Simulation summary

- orthorhombic Ba3GaN3 (Cmcm): HSE06 hybrid DFT theoretical band gap 1.50 eV
- tetragonal KLa3Te4 (I4/mmm): r²SCAN+rVV10 density 5.76 g/cm³, energy above competing phases 34 meV/atom, cohesive energy 4.71 eV/atom, states at Fermi level 0.48 per eV per atom
- monoclinic Pt10As3Te17 (Cm): r2SCAN meta-GGA energy of formation -0.41 eV per atom
- monoclinic CdF2·H2O (P2_1): r²SCAN+rVV10 density 4.50 g/cm³, cohesive energy 3.54 eV/atom
- monoclinic LuFe2O5 (P2_1/c): r²SCAN+U largest atomic moment 3.78 μB, magnetisation 0.00 T
- orthorhombic Ce2Y2FeCo3Si4 (Cmm2): r2SCAN meta-GGA (remark: the magnetic order is undecided) net moment 0.00 μB per atom
- triclinic Sr3Hg9TeS11 (P1): r²SCAN+rVV10 bulk modulus 22 GPa
- orthorhombic MgSnGeO4 (Pnma): GGA-PBEsol net moment 0.00 μB per atom
- monoclinic Sc3Ta2S10 (C2/m): r²SCAN+D4 energy above competing phases 61 meV/atom
- SrNdGaO4 (Pna21): rev-vdW-DF2 (remark: 4f moments left out) net moment 0.00 μB per atom
- tetragonal Mg3ZnO4 (I4/mmm): HSE06 hybrid DFT theoretical band gap 4.42 eV
- SrTa2O6 (Pbcn), (010) surface, against: SiC: HSE06, as a correction to r²SCAN (remark: about 0.6 eV less on a face of like energy) ionisation energy by HSE06 8.58 eV, electron affinity by HSE06 2.52 eV